Computed values

AlBrCl₂* on Al-terminated D0₂₃ (tI16) ZrAl₃(110) by r²SCAN+rVV10//rev-vdW-DF2 (remark: the same calculation in rev-vdW-DF2 missed its lab check on binding energies) => harmonic free energy of adsorption at 10 Pa and 200 °C -1.03 eV, harmonic free energy of adsorption at 10 Pa and 300 °C -0.77 eV, harmonic free energy of adsorption at 10 Pa and 400 °C -0.51 eV
product complex of the gas-phase protolysis Mo((CH3)3CN)2(N(CH3)2)2 + HI → Mo((CH3)3CN)2(N(CH3)2)I + HN(CH3)2, multiplicity = 1 by ωB97X-D3(BJ) => H–N separation for the bond created by the reaction 1.02 Å, hydrogen-nitrogen bond order from Mayer analysis for the bond that the reaction forms 0.92
ZB GaN containing 4.17% beryllium and 4.17% tin (cation basis), 0 GPa, Ga₄₄Be₂Sn₂N₄₈ quasirandom supercell, single configuration by r²SCAN+rVV10 => effective CN of N 4.0, mean bond length of nitrogen atoms 1.942 Å
CHCHCHCHCHO* dissociation to CHCHCHCHCO* + H* at the (111) surface of platinum by r²SCAN+rVV10//rev-vdW-DF2 (remark: not checked against measurements) => energy change of the surface reaction, each species adsorbed on its own -0.64 eV
Ta₄N₅ (space group I4/m), Yᵢ by optB86b-vdW on r²SCAN geometries (remark: not checked against measurements) => solution energy of Y relative to bulk Y -0.30 eV
hydroxylated anatase TiO₂(001) with 4.7 terminal OH/nm², reaction O-H* + O-Ti(OMe)3* → (O)2Ti(OMe)2* + MeOH (later ligand exchange; following O-H* + Ti(OMe)4 → O-Ti(OMe)3* + MeOH; the grafted Ti is bonded to one O and one OH of the surface), in-plane supercell area 1.28 nm² by r²SCAN+rVV10 (remark: this method missed its lab check on barriers; may be largely strain; other bonds change too) => maximum uphill energy along the full pathway through desorption, from any state to any later one 1.16 eV
a-HfO₂ on a-In₃GaZn₂O₈, Hf atom (bonded to 6 O at 1.94 to 2.68 Å; 3.2 Å from the defect's centre; 4.7 Å into the amorphous HfO2 from the interface) at an O vacancy (charge 0; 5.5 Å into the amorphous HfO2 from the interface) in a stack by r²SCAN ΔSCF on HSE06 geometries (remark: atoms' shifts narrowly missed their lab check; one small model of the interface; the frozen core made Hf's shifts 21% too large in test molecules) => Hf 4f CLS vs. mean BE inside defect-free a-HfO₂ -0.51 eV
first transition state in the aqueous cleavage of the Si-O bond of Si(OH)2-O in the ring Si(OH)2O(SiH2O)2 (a cluster model of strained SiO2) by H2F3⁻, 3 further explicit waters, etchant at 1 mol/L, associative path; at this point: Si-F forms and H transfer by ωB97M-V/SMD//B3LYP-D4 => Wiberg index of the scissile Si–O bond to the leaving group 0.69, net atomic charge of the silicon centre from intrinsic atomic orbitals 1.91 e, leaving O atom charge (IAO) -1.02 e, WBI(Si–F, forming) 0.19
monoclinic zirconium(IV) oxide, (V_Zr–Nb_Zr) defect complex, lowest-energy configuration for each charge state by HSE06 (remark: not checked against measurements) => change in defect formation energy at -1.5% volumetric strain under hydrostatic deformation, charge state -3, Fermi level at the VBM 61 meV, change in defect formation energy at +1.5% volumetric strain under hydrostatic deformation, charge state -3, Fermi level at the VBM -36 meV, E_form(ε_biax = -2%) − E_form(ε_biax = 0), (001) plane, q = -3, EF = EV 369 meV, E_form(ε_biax = +2%) − E_form(ε_biax = 0), (001) plane, q = -3, EF = EV -375 meV, formation energy relative to the unstrained crystal at -1% strain under [100] uniaxial stress, charge -3, Fermi energy at the valence band edge 130 meV, formation energy relative to the unstrained crystal at +1% strain under [100] uniaxial stress, charge -3, Fermi energy at the valence band edge -138 meV
4H-carborundum, (Mg_Si–As_Si) defect complex, lowest-energy configuration for each charge state by HSE06 (remark: not checked against measurements) => lowest diagonal component of the elastic dipole tensor in its principal axes, for charge state +1 and a Fermi level at the valence band edge (positive if it swells the crystal) 12.8 eV, middle eigenvalue of the elastic dipole tensor, charge state +1, EF at the valence band maximum (positive for lattice expansion) 13.2 eV, largest principal value of the elastic dipole tensor in charge state +1 with the Fermi level at the VBM (positive for lattice expansion) 14.4 eV
clean GaP(110) surface, etch step HF(g) → F (on 1 Ga) + H (on 1 P) (HF splitting its H-F bond, starting over Ga and P), 1.25 nm² slab cell by transition-state theory on RPBE//r²SCAN+rVV10 (remark: not checked against measurements) => lg(r/s⁻¹) per free surface site at 600 °C, starting from the gas at a pressure of 1 Torr 3.6, log10 of the first-order rate constant in s⁻¹ for reaction of the adsorbed reactant at 25 °C 11.2, log10 of the first-order rate constant in s⁻¹ for reaction of the adsorbed reactant at 250 °C 11.7
clean (111) surface of copper, In atom (bonded to 3 C, and to 3 Cu of the surface) of intact adsorbed (3-dimethylaminopropyl)dimethylindium, adsorption density 1.14 nm⁻² by r²SCAN ΔSCF on r²SCAN+rVV10 geometries (remark: its lab check passed, but had no case like this; partly dissociated, with a bond stretched by over 18%; its calibration, in a metal, may not carry over; at best metastable, as a reacted form is lower) => binding energy of the In 3d5/2 photoemission line (zero at the Fermi level, calibrated using one measured line) 443.07 eV
an O vacancy with added F near the interface of orthorhombic Hf0.5Zr0.5O2(100) on amorphous SiO2, 1.9 Å into the amorphous SiO2 from interface 1 by HSE06 (remark: one site in one model; the defect moves or rebonds away from this site; a nearby site is lower; a lower state of another sort isn't counted; not checked against measurements) => binding energy (positive if bound) relative to a free F atom (Fermi level at the VBM of orthorhombic Hf0.5Zr0.5O2) 2.58 eV
Zn diffusion along the coincidence-site-lattice interface between Cu(111) and N-terminated WC-structured TaN(0001), lattices matched 4:3 by surface cells, in-plane rotation 30°, TaN lattice strained to fit by -0.6% and -0.6% by PBEsol (remark: the same calculation in r2SCAN missed its lab check; an idealized interface) => energy of the segregated solute minus that at its most stable site in bulk Cu -0.04 eV
hydroxyl-terminated wurtzite ZnO(0001) with bridging OH at a surface density of 5.6 nm⁻², Cl atom (bonded to Cl) of intact adsorbed Cl2, adsorption density 0.92 nm⁻² by r²SCAN ΔSCF on r²SCAN+rVV10 geometries (remark: not checked against measurements; the slab has an unscreened polarization field; partly dissociated, with a bond stretched by over 18%; at best metastable, as a reacted form is lower; a bond of the surface opens) => initial-state (IS) contribution to the Cl 2p3/2 core-electron binding energy (CEBE) shift from Cl bound to another Cl atom in gaseous Cl₂ -3.18 eV
clean (111) surface of iridium, N atom (in C4H12N2Ti; bonded to 2 C and Ti, and to Ir of the surface) of the adsorbed product of the step Ti(NMe2)3* → Ti(NMe2)2* + NMe2* (earlier: Ti(NMe2)4 dissociates at its bond to NMe2), adsorption density 0.98 nm⁻² by RPBE ΔSCF on r²SCAN+rVV10 geometries (remark: not checked against measurements; the product may have lower forms) => N 1s BE shift vs. N bonded to 2 C and Ti in Ti(NMe2)4(g) (adsorbate-free surface WF added) 1.11 eV